Computed values

## trigonal Ru5Co3 (P3m1), (11-20) surface, film thickness 6.6 Å
PET-OMat-S (machine-learned potential) results
surface energy σ: 2.85 J/m²

## tetragonal TaMo3 (P4/mmm), Pb incorporated on the Mo sublattice (site 1 of 4), site fraction 1/24
HSE06 results
D(E) averaged from about 0.4 eV below to about 0.4 eV above E_F: 0.419 states/eV per atom

## monoclinic Y6SiTe3S2 (C2/m), neutral S vacancy, relative to the pure elements, supercell of 36 atoms
rev-vdW-DF2 results
remark: doubtful: it includes the strain energy of another functional's geometry
energy of formation: 5.15 eV

## monoclinic Zr8C4O3 (C2/m), neutral C vacancy (site 1 of 3), 30-site supercell
r2SCAN results
mean outward displacement of first-shell atoms from the defect site: 0.041 Å
greatest distance moved by any host atom: 0.080 Å

## hexagonal LaPdHg (P-62m), (10-10) surface, film thickness 20.0 Å
rev-vdW-DF2 results
D(E) averaged from about 0.2 eV below to about 0.2 eV above E_F: 0.738 states/eV per atom

## rhombohedral PbSnTe2 (R3m), neutral Te-on-Sn antisite defect, relative to the pure elements, supercell of 28 atoms
PET-OMat-S (machine-learned potential) results
energy of formation: 1.33 eV

## cubic CrMn2Ni (Fm-3m)
MEAM (force field) results
remark: without LO-TO splitting
top zone-centre optical mode: 271 cm^-1

## triclinic GeSbF5 (P1), Bi incorporated on the Sb sublattice (site 1 of 2), site fraction 1/4
rVV10 results
calculated largest eigenvalue gap in the neighborhood of the Fermi level: 4.266 eV
calculated HOMO-LUMO energy gap ΔE_HL: 4.266 eV